DFT results

InP (indium phosphide), Hf dopant on an In site (Hf(In))
functional: DD-RSH-CAM
remark: this method missed its lab check
highest stable charge: 1 e
lowest stable charge: 0.00 e

gamma-indium monoselenide (R3m, No. 160), W interstitial (W(i))
functional: DFT-HSE06
remark: a lower state may be missing; a further charge may be stable; this method missed its lab check
highest stable charge: 3 e

GaAs (gallium arsenide), Zn dopant on a Ga site (Zn(Ga))
functional: DFT-HSE06
remark: not checked against measurements
highest stable charge: 0.00 e
lowest stable charge: -1 e

tetragonal PbTiO3 (P4mm), Ru on Ti's site
functional: DFT-HSE06
highest stable charge: 1 e
lowest stable charge: -2 e